Computed values

## amorphous oxide of In and Zn in the atomic ratio 2:1, free of defects
LAK on r2SCAN geometries results
remark: such values missed their lab check; a learned potential made the glass
mean size of the quadrupole coupling C_Q of ⁶⁷Zn (highest of 8 quenched samples): 23.4 MHz
scatter (1σ) of the mean size of the quadrupole coupling C_Q of ⁶⁷Zn (over 8 quenched samples): 1.3 MHz

## amorphous Ga-Zn oxide (Ga:Zn = 1:1), 36 Zn atoms, defect-free, quenched sample 4
HSE06 on r2SCAN geometries results
remark: such values missed their lab check; a learned potential made the glass
mean size of the quadrupole coupling C_Q of ⁶⁷Zn (over all): 22.0 MHz
mean size of the quadrupole coupling C_Q of ⁶⁷Zn (over the 27 bonded to 4 O): 22.6 MHz
mean size of the quadrupole coupling C_Q of ⁶⁷Zn (over the 8 bonded to 5 O): 20.6 MHz

## amorphous Ga-Zn oxide (Ga:Zn = 1:5), defect-free
LAK on r2SCAN geometries results
remark: such values missed their lab check; a learned potential made the glass
mean size of the quadrupole coupling C_Q of ⁶⁷Zn (highest of 7 quenched samples): 23.6 MHz
scatter (1σ) of the mean size of the quadrupole coupling C_Q of ⁶⁷Zn (over 7 quenched samples): 0.7 MHz
mean size of the quadrupole coupling C_Q of ⁷¹Ga (mean over 7 quenched samples): 15.3 MHz
mean size of the quadrupole coupling C_Q of ⁷¹Ga (lowest of 7 quenched samples): 13.6 MHz
mean size of the quadrupole coupling C_Q of ⁷¹Ga (highest of 7 quenched samples): 17.9 MHz
scatter (1σ) of the mean size of the quadrupole coupling C_Q of ⁷¹Ga (over 7 quenched samples): 1.6 MHz